## Nb3Se2S4 in P1, no. 1
r2SCAN meta-GGA results
remark: doubtful: it includes the strain energy of another functional's geometry
formation energy: -1.08 eV/atom

## theta-Al2O3 in C2/m, (001) surface, 11.0 Å film
PET-OMat-S (machine-learned potential) results
surface energy: 1.45 J/m2
observed: Al2O3 (phase not stated): mean surface energy 0.9 J/m²

## In2CTe in R3m, As substituting for C, 1 in 7
DFT (PBE) results
lattice constant a: 4.093 Å
mean distance from the doped site to its 4 nearest neighbours: 2.747 Å
change in volume per atom: 4.435 %

## TaNi2, (110)-oriented film, thickness ~11 Å, Fe replacing the outermost Ni atoms
DFT (PBE) results
calculated band gap: 0.00 eV

## SnSiO4 in Cmmm, no. 65, neutral Sn on the Si site, 24 atoms per supercell, pure elements as reference
DFT (PBE) results
formation energy: 3.17 eV

## GaBP2 in R3m, no. 160, neutral P on the B site, 28 atoms per supercell, pure elements as reference
PBEsol+D3(BJ) results
remark: doubtful: it includes the strain energy of another functional's geometry
formation energy: 0.95 eV

## HfZrCN in R3m, no. 160, (11-20) surface plane, 4.9-Å-thick slab
vdW-DF results
remark: doubtful: it includes the strain energy of another functional's geometry
surface energy: 3.23 J/m2

## CoAl4 in R-3m, no. 166, (10-11) surface plane, 7.3-Å-thick slab
DFT (PBE) results
work function: 4.26 eV

## LiH in Fm-3m, no. 225, Hg incorporated on the Li sublattice, substituted fraction x = 1/27
WC results
calculated widest gap near the Fermi level: 1.684 eV
calculated gap between filled and empty levels: 0.000 eV

## GeSiO4 in C2221, (110) surface, 15.2 Å film
HSE06@PBE results
ionization potential: 9.63 eV

## SnSi5C6 in Cm, no. 8
GFN1-xTB (tight binding) results
remark: doubtful
electron effective mass: 0.43 m_e

## AgPd2AuSn2 in P-3m1, no. 164, Hg incorporated on the Au sublattice, substituted fraction x = 1/6
DFT (PBE) results
density of states within about 0.4 eV of the Fermi level: 0.300 states/eV per atom

## CaMg3Te8 in R-3, no. 148
SevenNet-0 (machine-learned potential) results
shear modulus (Hill average): 6.44 GPa
Young's modulus (Hill average): 18.23 GPa
highest zone-centre vibration of the computed cell: 198.1 cm⁻¹
energy of mixing from MgTe2 and CaTe2 in the Pa-3 structure: -0.477 meV/atom
Poisson's ratio (Hill average): 0.415
longitudinal speed of sound in a polycrystal: 2.976 km/s

## Ti2SeS2Te in P3m1
rev-vdW-DF2 results
remark: doubtful: it includes the strain energy of another functional's geometry
formation energy: -1.08 eV/atom

## tetragonal YBa2Cu3O6, (101) surface plane, 11.1-Å-thick slab
DFT (PBE) results
surface energy: 0.81 J/m2

## WSSe in Cm, no. 8, two-dimensional (2D) nanosheet, 1L
HSE06@PBE results
electron affinity: 3.29 eV

## CuAl2-type Fe2B, neutral B vacancy, B-rich environment, 24 atoms per supercell
DFT (PBEsol) results
formation energy: 1.92 eV

## Si4C3Ge in P-43m, no. 215, Ga incorporated on the Si sublattice, substituted fraction x = 1/32
DFT (PBE) results
density of states within about 0.4 eV of the Fermi level: 0.158 states/eV per atom

## Au2O3 in Fdd2, no. 43, (010) surface plane, 9.6-Å-thick slab
DFT (PBE) results
remark: doubtful: it includes the strain energy of another functional's geometry
surface energy: 1.23 J/m2

## Li2TaNbO6 in R3, no. 146
DFT (PBEsol) results
density: 6.062 g/cm³
mean distance to the nearest neighbour: 1.931 Å
lattice constant a: 5.138 Å
lattice constant c: 13.79 Å
mean distance from Ta to its 6 nearest neighbours: 1.994 Å
mean distance from Nb to its 6 nearest neighbours: 1.992 Å

## CdZn3Se2Te2 in Cmm2
PET-OMAD-S+D3(BJ) (machine-learned potential) results
formation energy: -0.41 eV/atom

## HfTa2C3 in I4/mmm, no. 139, (001) surface plane, 6.7-Å-thick slab
DFT (PBE) results
work function: 3.61 eV

## Sc2O3 in R-3c, no. 167, (0001) surface plane, 4.8-Å-thick slab
HSE06 hybrid DFT results
ionization potential: 4.81 eV

## InGa2NAs2 in P3m1, no. 156, neutral As vacancy (next to 4 Ga), 24 atoms per supercell, pure elements as reference
DFT (PBEsol) results
formation energy: 2.53 eV

## In3PAs2 in P3m1, (11-20) surface, 6.4 Å film
SevenNet-l3i5 (machine-learned potential) results
surface energy: 0.48 J/m2

## Ni2Ga3 in P-3m1, no. 164, (0001) surface plane, 14.8-Å-thick slab
DFT (PBEsol) results
work function: 4.53 eV

## zinc-blende SiGe in F-43m, (110) surface, 9.9 Å film, hydrogen-capped
DFT (PBE) results
distance between the film's outermost nuclei other than H: 7.867 Å
shortest distance between two atoms other than H: 2.410 Å

## K4CdP2 in R-3m, no. 166, neutral K vacancy (10-fold site), 28 atoms per supercell
PBE0 results
calculated gap between filled and empty levels: 1.175 eV
net spin moment of the cell: 1 μB
largest spin moment on one atom: 0.109 μB

## B2SbAs in P-4m2, no. 115
SevenNet-l3i5 (machine-learned potential) results
energy of mixing from BAs and BSb in the F-43m structure: 34.84 meV/atom

## Mo, (110) surface plane, 11.1-Å-thick slab
r2SCAN meta-GGA results
mean distance to the nearest neighbour: 2.656 Å
distance between the film's outermost nuclei: 8.713 Å
shortest distance between two atoms: 2.637 Å

## W2Mo2SeTe7 in Pm, no. 6, Bi incorporated on the Te sublattice (site 5 of 7), substituted fraction x = 1/14
optB88-vdW results
density of states within about 0.4 eV of the Fermi level: 0.351 states/eV per atom

## Sc4InN5 in C2/m, no. 12, (100) surface plane, 13.8-Å-thick slab
DFT (PBE) results
work function: 3.07 eV